r2SCAN with hybrid band edges predicts that the GaN–amorphous Al0.7La0.3O1.5 interface (remark: a learned potential made the glass) has a hole barrier of 0.891 eV.
r2SCAN with HSE06 band edges gives crystalline Cu on amorphous Al2O3 with 4.5 O/nm² between them (remark: a learned potential made the glass; doubtful) a hole barrier of 2.436 eV.
r2SCAN with HSE06 band edges predicts that amorphous Al2O3 covered by crystalline Ti3AlC4, with 4.5 O/nm² at the interface (remark: a learned potential made the glass; doubtful) has a hole barrier of 4.349 eV.
r2SCAN with HSE06 band edges predicts that amorphous HfO2 covered by Ru3Ti (remark: a learned potential made the glass; doubtful) has a hole barrier of 3.772 eV.
r2SCAN with hybrid band edges gives the GaN–amorphous InLaO3 interface (remark: a learned potential made the glass) a hole barrier of 0.825 eV.
r2SCAN with HSE06 band edges predicts that Hf3Cr on amorphous Al2O3 (remark: a learned potential made the glass; doubtful) has a hole barrier of 4.819 eV.
r2SCAN with hybrid band edges gives the GaN–amorphous Si0.9Y0.1O1.95 interface (remark: a learned potential made the glass) a hole barrier of 1.948 eV.
r2SCAN with HSE06 band edges predicts that amorphous Al2O3 covered by crystalline W3YC4, with 4.5 O/nm² at the interface (remark: a learned potential made the glass; doubtful) has a hole barrier of 4.096 eV.
r2SCAN with HSE06 band edges gives amorphous Al2O3 covered by crystalline Ti3MoN4, with 7 O/nm² at the interface (remark: a learned potential made the glass; doubtful) a hole barrier of 2.518 eV.
r2SCAN with HSE06 band edges predicts that amorphous Al2O3 covered by largely disordered BeSc, with 2 O/nm² at the interface (remark: a learned potential made the glass; doubtful) has a hole barrier of 5.21 eV.
r2SCAN with HSE06 band edges predicts that amorphous ZrO2 covered by FeNi (remark: a learned potential made the glass; doubtful) has a hole barrier of 3.587 eV.
r2SCAN with HSE06 band edges predicts that amorphous HfO2 covered by largely disordered HfOs (remark: a learned potential made the glass; doubtful) has a hole barrier of 4.065 eV.
r2SCAN with hybrid band edges predicts that amorphous AlScO3 on 4H-SiC (remark: a learned potential made the glass) has a hole barrier of 2.313 eV.
r2SCAN with HSE06 band edges predicts that amorphous Al2O3 covered by crystalline MoNb, with 7 O/nm² at the interface (remark: a learned potential made the glass; doubtful) has a hole barrier of 3.548 eV.
r2SCAN with HSE06 band edges gives amorphous SiO2 covered by Ir3W (remark: a learned potential made the glass; doubtful) a hole barrier of 4.513 eV.
r2SCAN+rVV10 with HSE06 band edges gives a CrB4 (100)/BiInO3 (100) Schottky contact (remark: this method failed a lab check: a barrier's change between two metals on one substrate) a hole barrier of 2.92 eV.
r2SCAN with HSE06 band edges predicts that amorphous HfO2 covered by Mn3Nb (remark: a learned potential made the glass; doubtful) has a hole barrier of 4.006 eV.
r2SCAN+rVV10 with HSE06 band edges gives 1L-BiOBr in contact with Cd (0001) (remark: this method failed a lab check: a barrier's change between two contacts, against spectra) a hole barrier of 3.528 eV.
r2SCAN with HSE06 band edges gives amorphous SiO2 covered by Cr3Y (remark: a learned potential made the glass; doubtful) a hole barrier of 5.938 eV.
r2SCAN with HSE06 band edges predicts that amorphous ZrO2 covered by Ta3Ni (remark: a learned potential made the glass; doubtful) has a hole barrier of 3.998 eV.
r2SCAN with HSE06 band edges gives amorphous HfO2 covered by BiTi (remark: a learned potential made the glass; doubtful) a hole barrier of 4.162 eV.
r2SCAN with hybrid band edges predicts that the 4H-SiC–amorphous Ta0.6Ti0.4O1.97N0.22 interface (remark: a learned potential made the glass) has a hole barrier of 1.531 eV.
r2SCAN with HSE06 band edges gives amorphous ZrO2 covered by ScTi (remark: a learned potential made the glass; doubtful) a hole barrier of 4.253 eV.
r2SCAN with HSE06 band edges predicts that amorphous Al2O3 covered by crystalline Au (remark: a learned potential made the glass; doubtful) has a hole barrier of 3.101 eV.